At the PBEsol ΔSCF on r2SCAN geometries level, Cl on Te's site next to a vacancy of Cd in zinc-blende CdTe (F-43m) (charge -1, atom: Cd with 1 Cl at 2.74 Å and 3 Te at 2.82 Å, 2.7 Å from the defect) (remark: such values missed their lab check, which had only other elements) shows a ΔEB(Cd 3d) relative to the perfect crystal of 0.04 eV.